* CuAlO2 in P3m1, No. 156: PBE E_form -1.63 eV/atom
* Co2GaSn in P4/mmm, No. 123: PBEsol (remark: doubtful: it includes the strain energy of another functional's geometry) E_form -0.08 eV/atom